DFT results

PBEsol predicts that an Y dopant on a Sc site in hexagonal TaScN2 (P63/mmc) (1/8 substitution) has an a-axis length of 3.062 Å, a lattice constant c of 10.58 Å, an average distance from the dopant site to its 6 nearest neighbors of 2.277 Å and a volume change per atom of 1.555 %. r2SCAN predicts that monoclinic FeRu5Sc6 (C2/m) (remark: doubtful: the cells may be in different spin or electronic states, so their differences needn't come from the stated change) has an a-axis length of 7.897 Å, a cell parameter along the b axis of 13.47 Å and a lattice constant c of 4.532 Å. r2SCAN predicts that trigonal NiCo2Ti2Si4 (P-3m1) has an a-axis length of 3.809 Å, a lattice constant c of 9.815 Å, a crystallographic density Dx of 5.179 g/cm^3, a mean nearest-neighbour (NN) spacing of 2.324 Å and a shortest interatomic distance of 2.287 Å. r2SCAN gives CrAu5 (Cmmm) an a-axis length of 4.152 Å, a cell parameter along the b axis of 12.33 Å and a lattice constant c of 4.033 Å. r2SCAN gives a Pt dopant on a Rh site (next to 6 Rh and 6 Ru) in trigonal NiRh2Ru7 (P3m1) (doped with 25% platinum) an a-axis length of 2.699 Å, a lattice constant c of 21.21 Å, an average distance from the dopant site to its 12 nearest neighbors of 2.739 Å and a volume change per atom of 0.639 %. r2SCAN gives a Sb dopant on a Sn site (site 2 of 3) in trigonal Sn6Cu5Au (P-3m1) (doped with 5.56% antimony) an a-axis length of 4.181 Å, a lattice constant c of 15.35 Å, an average distance from the dopant site to its 6 nearest neighbors of 2.769 Å and a volume change per atom of 0.069 %. r2SCAN gives orthorhombic WNb (Cmmm) an a-axis length of 3.218 Å, a cell parameter along the b axis of 4.559 Å, a lattice constant c of 4.571 Å, a crystallographic density Dx of 13.70 g/cm^3, a mean nearest-neighbour (NN) spacing of 2.790 Å and a shortest interatomic distance of 2.790 Å. r2SCAN gives an Au dopant on a Pt site in tetragonal PtLaMgGe2 (I-4m2) (1/5 substitution) an a-axis length of 4.273 Å, a lattice constant c of 11.08 Å, an average distance from the dopant site to its 4 nearest neighbors of 2.687 Å and a volume change per atom of 0.906 %. r²SCAN+rVV10 predicts that SnO (Pmn21) has an a-axis length of 3.312 Å, a cell parameter along the b axis of 5.767 Å, a lattice constant c of 3.956 Å, a crystallographic density Dx of 5.921 g/cm^3, a mean nearest-neighbour (NN) spacing of 2.124 Å and an average distance d_avg from Sn to the 3 nearest atoms of 2.131 Å. Measurements on SnO (tetragonal, PbO (red) type, P4/nmm) find a density of 6.4 g/cm³ (X-ray). r2SCAN predicts that a P dopant on a N site (site 1 of 6) in rhombohedral Al3B4N6As (R3m) (doped with 4.17% phosphorus) has an a-axis length of 2.956 Å, a lattice constant c of 50.99 Å, an average nearest-neighbor distance at the doped site of 1.830 Å and a volume change per atom of 2.477 %. r2SCAN gives a Mn dopant on a Sn site in tetragonal SnPd5Se (P4/mmm) (1/4 substitution) an a-axis length of 4.043 Å, a lattice constant c of 7.069 Å, an average distance from the dopant site to its 12 nearest neighbors of 2.804 Å and a volume change per atom of -1.100 %. r2SCAN gives a Si dopant on an As site (site 1 of 6) in monoclinic Ga5In2PAs6 (Cm) (1/18 substitution) an a-axis length of 7.028 Å, a cell parameter along the b axis of 4.057 Å, a lattice constant c of 23.57 Å, an average distance from the dopant site to its 4 nearest neighbors of 2.402 Å and a volume change per atom of -0.311 %. r2SCAN predicts that a Ni dopant on a Pt site in L12-ordered Pt3Cr (1/24 substitution) has an a-axis length of 3.883 Å, an average distance from the dopant site to its 12 nearest neighbors of 2.705 Å and a volume change per atom of -0.825 %. r2SCAN predicts that an In dopant on a Ga site (site 1 of 2) in orthorhombic AlGa2As3 (C2221) (1/8 substitution) has an a-axis length of 5.711 Å, a cell parameter along the b axis of 17.09 Å, a lattice constant c of 5.713 Å, an average distance from the dopant site to its 4 nearest neighbors of 2.595 Å and a volume change per atom of 1.923 %. HSE06 gives Fe substituting for Al (site 1 of 2) in CaAl2O4 (P21/m) (1 in 8) an a-axis length of 5.590 Å, a cell parameter along the b axis of 3.785 Å, a lattice constant c of 7.077 Å, an average distance from the dopant site to its 6 nearest neighbors of 2.010 Å and a volume change per atom of 1.671 %. r2SCAN predicts that a Zn dopant on an Al site (site 2 of 4) in orthorhombic Al4Pt2WTi (Pmm2) (1/16 substitution) has an a-axis length of 3.858 Å, a cell parameter along the b axis of 4.010 Å, a lattice constant c of 7.825 Å, an average distance from the dopant site to its 12 nearest neighbors of 2.763 Å and a volume change per atom of -0.161 %.